DFT results

compound & symmetry & method & cell volume per atom [Å^3/atom] \\
\hline
tetragonal VNaF$_4$ & I4$_1$md & r²SCAN+rVV10 & 12.4 \\
CsLaS2 & R3m & r²SCAN+rVV10 & 32.4 \\
orthorhombic Fe$_2$Bi$_2$Sr$_3$O$_9$ & Imm2 & r²SCAN+U & 15.4 \\
cubic Sn$_4$Mg$_7$Li & P$\bar{4}$3m & PBE & 26.1 \\